Simulation summary

r2SCAN+rVV10 run on amorphous Hf65Ti18La17 oxide (remark: a learned potential made the glass) finished: ρ = 7.845 g/cm³, Young's modulus of elasticity = 128 GPa, mean cation coordination number = 6.33, average distance between bonded atoms = 2.159 Å, E_form = -3.68 eV per atom
r2SCAN with HSE06's shift run on glassy (Y2O3)0.63(Ta2O5)0.27(Al2O3)0.1 (remark: a learned potential made the glass) finished: calculated E_g (Tauc) = 5.13 eV, index of refraction (n) for 633 nm light = 2.017
r2SCAN with HSE06's shift run on glassy As6Se74S20 (remark: a learned potential made the glass; this method failed a lab check: Tauc gap, between like materials) finished: calculated E_g (Tauc) = 1.68 eV
r2SCAN+rVV10 run on glassy (HfO2)0.663(La2O3)0.124(TiO2)0.213 (remark: a learned potential made the glass) finished: ρ = 7.661 g/cm³, Young's modulus of elasticity = 119 GPa, mean cation coordination number = 6.38, average distance between bonded atoms = 2.178 Å, E_form = -3.69 eV per atom
r2SCAN with HSE06's shift run on glassy (La2O3)0.338(TiO2)0.621(Ta2O5)0.041 (remark: a learned potential made the glass) finished: calculated E_g (Tauc) = 4.58 eV, index of refraction (n) for 633 nm light = 2.164
r2SCAN meta-GGA run on glassy (ZrO2)0.6(SiO2)0.27(SrO)0.13 (remark: a learned potential made the glass) finished: low-frequency dielectric constant = 15.6
r2SCAN meta-GGA run on glassy (ZnO)0.702(In2O3)0.155(SnO2)0.107(Ga2O3)0.036 (remark: a learned potential made the glass) finished: low-frequency dielectric constant = 15.1
r2SCAN with HSE06's shift run on glassy (In2O3)0.835(GeO2)0.165 (remark: a learned potential made the glass) finished: index of refraction (n) for 633 nm light = 2.124
r2SCAN meta-GGA run on glassy (SnO2)0.793(In2O3)0.149(ZnO)0.057 (remark: a learned potential made the glass) finished: low-frequency dielectric constant = 14.6
r2SCAN meta-GGA run on glassy (GeO2)0.51(TiO2)0.49 (remark: a learned potential made the glass) finished: low-frequency dielectric constant = 11.1
r2SCAN with HSE06's shift run on glassy Si85N15 (at.%, density 2.255 g/cm³) (remark: a learned potential made the glass; this method failed a lab check: refractive index) finished: index of refraction (n) for 633 nm light = 3.999
r2SCAN meta-GGA run on glassy Sb31Te6Se57S6 (remark: a learned potential made the glass) finished: low-frequency dielectric constant = 24.2
r2SCAN meta-GGA run on glassy (SiO2)0.526(TiO2)0.232(GeO2)0.189(K2O)0.053 (remark: a learned potential made the glass) finished: low-frequency dielectric constant = 6.34
HSE06 hybrid DFT run on glassy Ge33As7Se60 (remark: a learned potential made the glass) finished: calculated bandgap energy with band tails omitted = 2.18 eV
r2SCAN+rVV10 run on glassy (SnO2)0.54(In2O3)0.227(ZrO2)0.233 (remark: a learned potential made the glass) finished: ρ = 6.552 g/cm³, Young's modulus of elasticity = 128 GPa, mean cation coordination number = 6.00, average distance between bonded atoms = 2.122 Å, E_form = -2.15 eV per atom
r2SCAN with HSE06's shift run on glassy (Al2O3)0.51(Ta2O5)0.49 (remark: a learned potential made the glass) finished: calculated E_g (Tauc) = 4.90 eV, index of refraction (n) for 633 nm light = 1.899
r2SCAN with HSE06's shift run on glassy Si37As28Sb5Se30 (remark: a learned potential made the glass) finished: index of refraction (n) for 1550 nm light = 3.002
r2SCAN+rVV10 run on glassy Hf0.9La0.1O1.121N0.552 (remark: a learned potential made the glass) finished: ρ = 9.591 g/cm³, Young's modulus of elasticity = 146 GPa, mean cation coordination number = 6.10, average distance between bonded atoms = 2.176 Å, E_form = -3.03 eV per atom
r2SCAN+rVV10 run on glassy Ge39As24Te37 (remark: a learned potential made the glass) finished: ρ = 5.330 g/cm³, Young's modulus of elasticity = 29.9 GPa, average CN = 3.02, average distance between bonded atoms = 2.602 Å, E_form = 0.0838 eV per atom
r2SCAN with HSE06's shift run on amorphous Si36Al35Y29 oxide (remark: a learned potential made the glass) finished: calculated E_g (Tauc) = 6.30 eV, index of refraction (n) for 633 nm light = 1.701
r2SCAN with HSE06's shift run on glassy (ZnO)0.678(SnO2)0.23(Al2O3)0.093 (remark: a learned potential made the glass) finished: index of refraction (n) for 633 nm light = 1.958
r2SCAN meta-GGA run on glassy (SiO2)0.68(BaO)0.32 (remark: a learned potential made the glass) finished: low-frequency dielectric constant = 8.19
r2SCAN with HSE06's shift run on glassy Ge11Te8Se81 (remark: a learned potential made the glass) finished: index of refraction (n) for 1550 nm light = 2.752
r2SCAN with HSE06's shift run on glassy (HfO2)0.788(Sc2O3)0.212 (remark: a learned potential made the glass) finished: calculated E_g (Tauc) = 5.50 eV, index of refraction (n) for 633 nm light = 2.075
r2SCAN with HSE06's shift run on glassy Si17As6Te20Se57 (remark: a learned potential made the glass) finished: index of refraction (n) for 1550 nm light = 2.732
r2SCAN with HSE06's shift run on glassy (GeO2)0.59(ZrO2)0.22(HfO2)0.19 (remark: a learned potential made the glass) finished: calculated E_g (Tauc) = 5.11 eV, index of refraction (n) for 633 nm light = 1.915
a learned potential run on amorphous Si74Mg26 oxide finished: ρ = 2.346 g/cm³, number density (ρ_N) = 70.46 atoms/nm³, mean cation coordination number = 4.155
r2SCAN with HSE06's shift run on glassy (In2O3)0.176(ZnO)0.341(SnO2)0.318(GeO2)0.165 (remark: a learned potential made the glass) finished: index of refraction (n) for 633 nm light = 2.032
r2SCAN with HSE06's shift run on glassy (ZnO)0.551(SnO2)0.326(Al2O3)0.067(Ga2O3)0.056 (remark: a learned potential made the glass) finished: index of refraction (n) for 633 nm light = 1.973
r2SCAN with HSE06's shift run on glassy (Ta2O5)0.681(GeO2)0.235(TiO2)0.084 (remark: a learned potential made the glass) finished: calculated E_g (Tauc) = 4.73 eV, index of refraction (n) for 633 nm light = 2.026
r2SCAN meta-GGA run on glassy (WO3)0.13(TeO2)0.87 (remark: a learned potential made the glass) finished: low-frequency dielectric constant = 28.5
r2SCAN with HSE06's shift run on glassy Ga12Ge26As31Se31 (remark: a learned potential made the glass) finished: index of refraction (n) for 1550 nm light = 3.479